Computed values

* substrate-free ZrO$_2$ film with a thickness of 6 cation layers, cut parallel to the (001) plane of the polar Pca21 crystal, polar c axis, 1×2 supercell, 1 F⁻ adsorbed on the positive surface and as many O replaced by F on the negative surface per 53 Å² cell: HSE06 on r2SCAN+rVV10 geometries (remark: not checked against measurements) relative energy of the parent bulk polymorph, referenced to bulk monoclinic P21/c 62.7 meV per cation, vacuum level (VL) offset of the +P face with respect to the −P face 0.53 eV
* isolated slab with 8 metal-atom layers built from bulk P42/nmc HfO$_2$ in the (100) orientation, Miller indices referred to a 3.6 × 3.6 × 5.2 Å cell, 3 H$_2$O adsorbed per 37 Å² surface cell on each side: r2SCAN+rVV10 (remark: not checked against measurements) relative energy of the parent bulk polymorph, referenced to bulk monoclinic P21/c 127.8 meV per cation
* a free-standing (001) film of 6 cation layers cut from tetragonal (P42/nmc) Hf0.5Zr0.5O2, indexed on a 3.6 × 3.6 × 5.2 Å cell, Hf and Zr in alternate planes, with 1 × (O replaced by 2 Cl) on each face per 26 Å² cell: one-shot HSE06 on r2SCAN+rVV10 orbitals and geometries (remark: not checked against measurements) relative energy of the parent bulk polymorph, referenced to bulk monoclinic P21/c 125.5 meV per cation